formula; case; method; remark; result
H_i defect in amorphous In-Si oxide, cation ratio In:Si = 14:1; number of atoms: 152, sample index: 2; r2SCAN meta-GGA; "a learned potential made the glass; the activation energy is too high, to judge by measurements on In-Ga-Zn oxides"; long-range migration barrier from the lowest-energy site, charge state +1 1.28 eV
O-vacancy defect in a-In-Ga-Zn-O of metal composition In:Ga:Zn = 1:1:4 (atomic); number of atoms: 156, sample index: 4; DD-PBE0; "a learned potential made the glass; not checked against measurements; corrected for the glass's own relaxation"; long-range migration barrier from the lowest-energy site, charge state +2 1.47 eV
H interstitial in amorphous In-Ga-Sn-Zn-O with atomic ratio In:Ga:Sn:Zn = 2:1:1:2; number of atoms: 145, sample index: 1; HSE06 (relaxed in HSE06); "a learned potential made the glass; the activation energy is too high, to judge by measurements on In-Ga-Zn oxides"; long-range migration barrier from the lowest-energy site, charge state +1 1.49 eV
H at an interstitial site in a-SnO2; number of atoms: 156, sample index: 6; HSE06 hybrid DFT; "a learned potential made the glass; the activation energy is too high, to judge by measurements on In-Ga-Zn oxides"; long-range migration barrier from the lowest-energy site, charge state +1 1.42 eV